m-HfO2, niobium-for-hafnium substitution neighboring a barium-for-hafnium substitution (Nb_Hf–Ba_Hf), charge 0, spin 1/2, about C1 symmetry, nucleus: Nb with 7 O at 1.82 to 2.28 Å, part of the defect, 4.68 Å from the atom with the most spin by r2SCAN on HSE06 geometries (remark: not checked against measurements; this charge is never the stable one) → quadrupole coupling eQVzz/h of ⁹³Nb 93.3 MHz